Calculated properties

| formula | theory | remark | formation energy of the neutral defect relative to bulk bcc K [eV] |
|---|---|---|---|
| substrate-free 1L 2H-MoSe2 with one K adatom | rev-vdW-DF2 | depends on the cell's size; a carrier spreads over the cell; not checked against measurements | -0.55 |